We ran DFT (r2SCAN) on TlF (P6_3/mmc, hexagonal) (remark: doubtful: it includes the strain energy of another functional's geometry) and found that its total energy with respect to the Pbcm structure is 108.0 meV/atom.